rev-vdW-DF2 run on triclinic S1 Se2 [P1, No. 1], -2.4% equibiaxial strain in (001) finished: hole eff. mass (directional harmonic avg.) = 0.592 m_0, energy difference ΔE with respect to the unstrained lattice = 2.345 meV/atom, mean in-plane stress σ_∥ (positive = tensile) = -0.498 GPa
PBEsol run on orthorhombic Al5 As5 In1 N1 [Pmm2, No. 25] (remark: without LO-TO splitting) finished: maximum zone-center phonon frequency (no LO-TO splitting) = 446 1/cm
HSE06 run on Ti₂InN MAX phase (remark: doubtful: it includes the strain energy of another functional's geometry) finished: formation energy per atom = -1.16 eV/atom
PBEsol run on tetragonal Bi1 In2 P1 [P4̄m2, No. 115] finished: K_0 = 47 GPa
LDA run on monoclinic ordered In₀.₅Al₀.₅Te [Cm, No. 8] (remark: doubtful: it includes the strain energy of another functional's geometry) finished: formation energy per atom = -0.28 eV/atom
SevenNet-0+D3(BJ) (machine-learned potential) run on monoclinic Na1 O5 P1 Sn1 [C2/c, No. 15] finished: V/N = 12.2 Å³/atom
PBEsol run on Zr6RuRh [I4/mmm], -3.6% biaxial strain in the (001) plane finished: V/N = 19.0 Å³/atom
PET-MAD-S 1.6 (machine-learned potential) run on Mg4SeSTe2 [Ama2] finished: K_0 = 43 GPa